{"compound": "Au₂RhTa", "space_group": "P4/mmm", "method": "HSE06 hybrid DFT", "remark": "doubtful: it includes the strain energy of another functional's geometry", "formation energy [eV/atom]": 0.03}
{"compound": "AlIn₅Sb₆", "space_group": "P4̄m2", "method": "DFT (PBEsol)", "formation energy [eV/atom]": -0.07}
{"compound": "ZrTaCGe", "space_group": "P6̄m2", "method": "r2SCAN meta-GGA", "formation energy [eV/atom]": -0.75}
{"compound": "GaZn₂MgSr", "space_group": "Imm2", "method": "DFT (PBEsol)", "formation energy [eV/atom]": -0.26}
{"compound": "SnIn2GeN4", "space_group": "I-42m", "method": "SevenNet-l3i5 (machine-learned potential)", "formation energy [eV/atom]": 0.17}
{"compound": "Al₂Fe₂ReCr₃", "space_group": "Fmmm", "method": "DFT (PBEsol)", "formation energy [eV/atom]": -0.08}
{"compound": "Pb₄SrSe₂S₃", "space_group": "Immm", "method": "DFT-LDA", "remark": "doubtful: it includes the strain energy of another functional's geometry", "formation energy [eV/atom]": -0.87}
{"compound": "Al5P2As2Sb", "space_group": "R3m", "method": "PET-MAD-S 1.6 (machine-learned potential)", "formation energy [eV/atom]": -0.55}